Calculated properties

Within HSE06 on r²SCAN geometries, an In atom (bonded to 4 O; 3.66 Å from the defect) at interstitial H (charge +1; as a hydroxyl; nearest metals Zn at 2.4 Å, Zn at 2.5 Å, Zn at 2.7 Å, In at 3.1 Å and Ga at 3.4 Å) in amorphous InGaZnO4 of low density (5.53 g/cm³) (remark: such values missed their lab check, which had only other elements; a learned potential made the glass; includes a lasting rearrangement of the glass) is found to have a quadrupole coupling C_Q of ¹¹⁵In of -269 MHz.

An In atom (with a share of the trapped electrons; neighbours O at 2.12, 2.14 and 2.30 Å; nearest metal Ga at 2.71 Å; 2.6 Å from the defect) at an O vacancy holding one H (charge -1; as H on metal; the missing O was bonded to 1 Ga and 2 Zn; nearest metals Zn at 2.0 Å, Zn at 2.0 Å, Ga at 2.1 Å, In at 2.6 Å and Ga at 3.3 Å) in amorphous In-Ga-Zn-O (In:Ga:Zn = 5:1:3) was studied in HSE06 on r²SCAN geometries (remark: such values missed their lab check, which had only other elements; a learned potential made the glass; metals trap two of the electrons, and in HSE06 such forms are almost never as stable as charge +1), where its quadrupole coupling C_Q of ¹¹⁵In equals 386 MHz and its field-gradient asymmetry η equals 0.78.

Within r²SCAN, an In atom (bonded to 6 O; 3.83 Å from the defect) at interstitial H (charge -1; as H on metal; nearest metals In at 1.9 Å, In at 1.9 Å, In at 2.7 Å, In at 2.7 Å and In at 3.4 Å) in non-crystalline In2O3 (remark: such values missed their lab check, which had only other elements; a learned potential made the glass; usually not the lowest form at this charge; includes a lasting rearrangement of the glass) is found to have a quadrupole coupling C_Q of ¹¹⁵In of 247 MHz and a field-gradient asymmetry η of 0.89.

Within LAK on r²SCAN geometries, an In atom (with a share of the trapped electrons; neighbours O at 2.08, 2.09, 2.18 and 2.25 Å; nearest metal In at 3.03 Å; 5.25 Å from the defect) at interstitial H (charge -1; as a hydroxyl; nearest metals In at 2.6 Å, In at 2.6 Å, In at 2.8 Å, In at 2.9 Å and In at 3.0 Å) in amorphous In-Ga-Zn-O (In:Ga:Zn = 10:1:1) (remark: such values missed their lab check, which had only other elements; a learned potential made the glass; it may ionize in a larger cell; metals trap two of the electrons, and in HSE06 such forms are almost never as stable as charge +1; includes a lasting rearrangement of the glass; the sign means little, as η is near 1) is found to have a quadrupole coupling C_Q of ¹¹⁵In of 107 MHz and a field-gradient asymmetry η of 0.84.